Computed values

[GGA-PBEsol] B27 FeB (001), film thickness 4.0 Å: average nearest-neighbor distance = 1.867 Å, extent of the slab's atomic coordinates along the surface normal = 2.860 Å, smallest interatomic separation = 1.678 Å
[PBE+D3(BJ)] monoclinic LuNbSe6 in Pm, #6, atomically thin sheet, 1 monolayer: average nearest-neighbor distance = 2.584 Å, separation of the outermost nuclei along the surface normal = 6.725 Å, a = 3.560 Å, length of lattice vector b = 5.263 Å
[GGA-PBE] tetragonal FeCo2Pd (110) in P4mm, #99, film thickness 5.6 Å: average nearest-neighbor distance = 2.450 Å, extent of the slab's atomic coordinates along the surface normal = 3.997 Å, smallest interatomic separation = 2.339 Å
[GGA-PBE] α-PbO2-type GeO2 (100) in Pbcn, #60, film thickness 8.8 Å: average nearest-neighbor distance = 1.850 Å, extent of the slab's atomic coordinates along the surface normal = 8.592 Å, smallest interatomic separation = 1.784 Å
[GGA-PBEsol] orthorhombic CrFeRh2 (110) in Pmmm, #47, film thickness 4.2 Å (remark: doubtful): average nearest-neighbor distance = 2.475 Å, extent of the slab's atomic coordinates along the surface normal = 2.093 Å, smallest interatomic separation = 2.474 Å
[GGA-PBEsol] Ru2SnSeS2 in Pc, (010) surface, 6.0 Å film: average nearest-neighbor distance = 2.315 Å, extent of the slab's atomic coordinates along the surface normal = 4.713 Å, smallest interatomic separation = 2.207 Å
[GGA-PBE] trigonal MgCdSe2 (11-20) in P3m1, #156, film thickness 4.3 Å: average nearest-neighbor distance = 2.547 Å, extent of the slab's atomic coordinates along the surface normal = 2.652 Å, smallest interatomic separation = 2.521 Å
[PBE+D3(BJ)] bulk Janus 3R-MoSSe, atomically thin sheet, 4 monolayers: average nearest-neighbor distance = 2.446 Å, separation of the outermost nuclei along the surface normal = 21.75 Å, average interlayer spacing = 6.169 Å
[GGA-PBEsol] PtGe, (010) film, about 7 Å thick, with Co for the outermost Pt: average nearest-neighbor distance = 2.311 Å, separation of the outermost nuclei along the surface normal = 5.060 Å, d_NN between a substituted site and the rest of the film = 2.244 Å
[PBE+D3(BJ)] trigonal Ga2TeSe in P3m1, #156, atomically thin sheet, 2 monolayers: average nearest-neighbor distance = 2.512 Å, separation of the outermost nuclei along the surface normal = 12.96 Å, average interlayer spacing = 8.071 Å
[GGA-PBEsol] rhombohedral MgAl (10-10) in R-3m, #166, film thickness 5.3 Å: average nearest-neighbor distance = 2.792 Å, extent of the slab's atomic coordinates along the surface normal = 3.957 Å, smallest interatomic separation = 2.761 Å
[GGA-PBE] orthorhombic YAlSi (110) in Cmcm, #63, film thickness 7.5 Å: average nearest-neighbor distance = 2.694 Å, extent of the slab's atomic coordinates along the surface normal = 6.752 Å, smallest interatomic separation = 2.570 Å
[PBE+D3(BJ)] InTe in R3m, sheet, 3 layers: average nearest-neighbor distance = 2.815 Å, separation of the outermost nuclei along the surface normal = 22.96 Å, average interlayer spacing = 8.688 Å
[GGA-PBE] monoclinic HfZrSi2 (010) in P2_1/m, #11, film thickness 5.7 Å: average nearest-neighbor distance = 2.546 Å, extent of the slab's atomic coordinates along the surface normal = 3.989 Å, smallest interatomic separation = 2.417 Å
[GGA-PBE] trigonal Ga2NP (11-20) in P3m1, #156, film thickness 3.6 Å: average nearest-neighbor distance = 1.960 Å, extent of the slab's atomic coordinates along the surface normal = 2.737 Å, smallest interatomic separation = 1.843 Å
[GGA-PBE] tetragonal CeNi2SiGe (100) in I4mm, #107, film thickness 4.1 Å: average nearest-neighbor distance = 2.372 Å, extent of the slab's atomic coordinates along the surface normal = 3.047 Å, smallest interatomic separation = 2.287 Å
[GGA-PBEsol] CsReN2F2 in C2/c, (001) surface, 6.1 Å film: average nearest-neighbor distance = 1.979 Å, extent of the slab's atomic coordinates along the surface normal = 5.364 Å, smallest interatomic separation = 1.702 Å
[GGA-PBEsol] Fe2Co in Fmmm, (100) surface, 4.2 Å film: average nearest-neighbor distance = 2.364 Å, extent of the slab's atomic coordinates along the surface normal = 2.735 Å, smallest interatomic separation = 2.357 Å
[GGA-PBEsol] cubic HoN (001) in Fm-3m, #225, film thickness 4.8 Å: average nearest-neighbor distance = 2.245 Å, extent of the slab's atomic coordinates along the surface normal = 2.338 Å, smallest interatomic separation = 2.245 Å
[r²SCAN] NbW3 in Cmmm, (010) surface, 6.8 Å film: average nearest-neighbor distance = 2.727 Å, extent of the slab's atomic coordinates along the surface normal = 4.655 Å, smallest interatomic separation = 2.697 Å
[GGA-PBEsol] tetragonal NbAs (100) in I4_1md, #109, film thickness 6.9 Å: average nearest-neighbor distance = 2.541 Å, extent of the slab's atomic coordinates along the surface normal = 5.561 Å, smallest interatomic separation = 2.466 Å
[PBE+D3(BJ)] monoclinic TaWS4 in Cm, #8, atomically thin sheet, 3 monolayers: average nearest-neighbor distance = 2.423 Å, separation of the outermost nuclei along the surface normal = 15.02 Å, average interlayer spacing = 5.932 Å
[GGA-PBEsol] tetragonal Ga3P2As (100) in I-4m2, #119, film thickness 3.9 Å: average nearest-neighbor distance = 2.304 Å, extent of the slab's atomic coordinates along the surface normal = 4.317 Å, smallest interatomic separation = 2.273 Å
[GGA-PBE] orthorhombic NbWMo (010) in Fmm2, #42, film thickness 4.6 Å: average nearest-neighbor distance = 2.622 Å, extent of the slab's atomic coordinates along the surface normal = 2.351 Å, smallest interatomic separation = 2.551 Å
[GGA-PBE] TiO2-II in Pbcn, (100) surface, 9.2 Å film: average nearest-neighbor distance = 1.847 Å, extent of the slab's atomic coordinates along the surface normal = 8.938 Å, smallest interatomic separation = 1.779 Å
[DFT-LDA] Ti2HfCN2 in P-3m1, (10-10) surface, 10.6 Å film: average nearest-neighbor distance = 2.042 Å, extent of the slab's atomic coordinates along the surface normal = 9.354 Å, smallest interatomic separation = 1.940 Å
[GGA-PBE] orthorhombic TiPdSi2 (010) in Pmn2_1, #31, film thickness 11.8 Å: average nearest-neighbor distance = 2.516 Å, extent of the slab's atomic coordinates along the surface normal = 10.15 Å, smallest interatomic separation = 2.432 Å
[GGA-PBEsol] L10 PdNi (110) in P4/mmm, #123, film thickness 11.3 Å: average nearest-neighbor distance = 2.547 Å, extent of the slab's atomic coordinates along the surface normal = 9.487 Å, smallest interatomic separation = 2.489 Å
[GGA-PBE] rhombohedral Al5PAs4 (11-20) in R3m, #160, film thickness 6.0 Å: average nearest-neighbor distance = 2.432 Å, extent of the slab's atomic coordinates along the surface normal = 4.524 Å, smallest interatomic separation = 2.335 Å
[GGA-PBEsol] WMoGeSi3 in Amm2, (010) surface, 6.8 Å film: average nearest-neighbor distance = 2.544 Å, extent of the slab's atomic coordinates along the surface normal = 4.956 Å, smallest interatomic separation = 2.474 Å
[GGA-PBE] monoclinic CoCu (100) in C2/m, #12, film thickness 16.5 Å: average nearest-neighbor distance = 2.450 Å, extent of the slab's atomic coordinates along the surface normal = 14.63 Å, smallest interatomic separation = 2.380 Å
[GGA-PBE] orthorhombic SrZrAg2Ga2 (100) in Imm2, #44, film thickness 4.3 Å: average nearest-neighbor distance = 2.799 Å, extent of the slab's atomic coordinates along the surface normal = 3.215 Å, smallest interatomic separation = 2.649 Å